compound, space group, system, functional, result
costibite CoSbS, Pmn21, -, GAM, formation energy per atom 0.1 eV/atom
Pb3Zn2Te5, No. 12, -, PBEsol, frequency of the lowest Γ-point optical mode (negative values denote imaginary frequencies) -58.06 cm⁻¹
LaH2Br, No. 166, at p = 1.5 GPa, r²SCAN+D3(BJ), frequency of the lowest Γ-point optical mode (negative values denote imaginary frequencies) 45.65 cm⁻¹
Mg2SnGeSe6, No. 146, -, r2SCAN, frequency of the lowest Γ-point optical mode (negative values denote imaginary frequencies) 69.46 cm⁻¹